Calculated properties

When O at the (114)[1-10] Σ9 STGB of bcc W (interstitial solute, N/A = 1.17 nm⁻²) is calculated with r²SCAN, the smallest distance between an oxygen atom and any tungsten atom is 2.07 Å, the net Bader charge of the O solute atom is -1.28 e and the GB expansion along the plane normal, referenced to the clean GB is 0.07 Å.